Simulation summary

amorphous InGaZnO$_{4}$ cooled from the melt at 270 K/ps, O atom (bonded to 3 Ga and 1 Zn; to 3 Ga without the defect; 3.79 Å from the defect) at an O vacancy (charge 0; the missing O was bonded to 1 In, 2 Ga and 1 Zn; nearest metals In at 1.2 Å, Ga at 1.7 Å, Ga at 2.3 Å, Zn at 2.6 Å and In at 3.6 Å); LAK on r²SCAN geometries (remark: such values missed their lab check; a learned potential made the glass); ¹⁷O quadrupole coupling constant (C_Q) -3.90 MHz